Q: What does PBEsol give for Zn3HgS3Se [Pm]?
A: The polycrystalline shear wave velocity is 2.181 km s⁻¹ and the Debye characteristic temperature from elastic data is 262.4 K.

Q: What does PBEsol give for Zn$_{2}$HgBeMg$_{2}$S$_{6}$ [C2]?
A: The polycrystalline shear wave velocity is 2.600 km s⁻¹ and the Debye characteristic temperature from elastic data is 318.9 K.